Simulation summary

Cu2AgSbTe4 (C2/m) by MS0 => density of states within about 0.4 eV of the Fermi energy 0.375 states/eV per atom
tetragonal Cs2MoOF5 (No. 107) by r2SCAN meta-GGA => conduction-band effective mass 5.58 m_e
tetragonal Sc3RuAg2 (No. 123), +1% axial strain in the [001] direction by r2SCAN meta-GGA => density of states within about 0.2 eV of the Fermi energy 0.624 states/eV per atom, E_strain 0.590 meV per atom, uniaxial stress σ (positive in tension) 0.933 GPa
rhombohedral BeZn4S4Te (No. 160) by DFT (PBEsol) => wavenumber of the lowest-lying optical phonon at the Brillouin zone centre (negative if imaginary) 35.05 cm⁻¹
cubic HfRuRhGa (No. 216) by PBEsol+DMFT => maximum dynamically screened moment of a d shell in the paramagnetic state 0.000 μ_B, highest instantaneous on-site magnetic moment of the d electrons 1.429 μ_B, mass enhancement factor 1.102
delafossite AgGaO2 (No. 166), -1% axial strain in the [0001] direction by DFT-LDA => E_strain 1.575 meV per atom, uniaxial stress σ (positive in tension) -4.297 GPa
monoclinic ordered CdS0.25Se0.75 (No. 6), +1.6% (001) biaxial strain by revTPSS => calculated bandgap 0.77 eV
LiMnCl6 (C2/m) by r2SCAN+rVV10 (remark: without LO-TO splitting) => highest optical phonon frequency at Γ 394 cm⁻¹
ZnTiF6 (C2/m) by DFT (PBEsol) => ε(0) 8.8
trigonal K2CoO2F (No. 164) by r2SCAN meta-GGA => wavenumber of the lowest-lying optical phonon at the Brillouin zone centre (negative if imaginary) 112.6 cm⁻¹
cubic NaLiAgP (No. 216) by PET-MAD-S 1.6 (machine-learned potential) (remark: without LO-TO splitting) => highest optical phonon frequency at Γ 277 cm⁻¹
Na2Pt (Fm-3m) by HSE06 hybrid DFT => calculated smallest valence-to-conduction band gap at the same k-point 1.248 eV
rhombohedral Mg3BeSe2Te2 (No. 160) by r2SCAN meta-GGA => hole effective mass mh* harmonically averaged over directions 0.517 m_e
rhombohedral MgZn4Se3Te2 (No. 160), under biaxial strain of +2% in the (0001) plane, other dimensions fixed by DFT (PBEsol) => calculated bandgap 0.53 eV
defect chalcopyrite MnGa2S4, under biaxial strain of +3% in the (001) plane, other dimensions fixed by HSE06 hybrid DFT => wavenumber of the lowest-lying optical phonon at the Brillouin zone centre (negative if imaginary) 106.0 cm⁻¹
orthorhombic HfGaGe (No. 74) by HISS => calculated bandgap 0.00 eV
rhombohedral SrRh2Zn (No. 166) by SevenNet-l3i5 (machine-learned potential) => elastic constant C44 3.73 GPa, Hill-averaged Poisson ratio 0.368
trigonal CdHgZn4S6 (No. 156) by HSE06 hybrid DFT => wavenumber of the lowest-lying optical phonon at the Brillouin zone centre (negative if imaginary) 26.87 cm⁻¹
trigonal KAgZrF6 (No. 149) by DFT-LDA => conduction-band effective mass 0.69 m_e
cubic HfPt3 (No. 221), using the VPt3 cell parameters by HSE06 hybrid DFT => wavenumber of the lowest-lying optical phonon at the Brillouin zone centre (negative if imaginary) 139.7 cm⁻¹
monoclinic Li2LaBiSe2S2 (No. 10) by PET-MAD-S 1.6+D3(BJ) (machine-learned potential) => bulk modulus B 47 GPa
NaGeSb (P3m1) by MS2 => calculated smallest valence-to-conduction band gap at the same k-point 1.012 eV
Ag2TeI6 (R-3) by r2SCAN+rVV10+SOC => E_f -0.46 eV per atom
hexagonal YTeH (No. 187), -1.2% axial strain in the [0001] direction by DFT (PBEsol) => volume per atom 18.6 Å3/atom
tetragonal LaIr2B2N (No. 139), +1.6% axial strain in the [001] direction by SevenNet-0 (machine-learned potential) (remark: without LO-TO splitting) => highest optical phonon frequency at Γ 714 cm⁻¹
monoclinic MgHgZnSSe2 (No. 9) by DFT (PBEsol) (remark: doubtful) => hole effective mass mh* harmonically averaged over directions 0.262 m_e
hexagonal Mg2CdBN3 (No. 194) by optB86b-vdW => E_f -0.64 eV per atom
orthorhombic MgZn5O6 (No. 21) by DFT (PBEsol) (remark: without LO-TO splitting) => highest optical phonon frequency at Γ 565 cm⁻¹
orthorhombic PbSe2 (No. 58) by sX-LDA => calculated bandgap 0.50 eV
CdCu (P4/mmm) by r2SCAN meta-GGA => crystallographic density Dx 9.322 g/cm^3, mean nearest-neighbour (NN) spacing 2.731 Å, unit-cell edge length a 3.185 Å, unit cell dimension c 3.090 Å, avg. NN distance at the Cd site (12 neighbors) 2.867 Å
orthorhombic TaTi2Fe3Co3Si3 (No. 44) by rVV10 (remark: doubtful: it includes the strain energy of another functional's geometry) => ΔH_mix relative to TiFeCoSi (F-43m) and TaFeCoSi (F-43m) 3.247 meV per atom
rhombohedral InGeTe2 (No. 166), +1% axial strain in the [1-100] direction by DFT-LDA (remark: without LO-TO splitting) => highest optical phonon frequency at Γ 149 cm⁻¹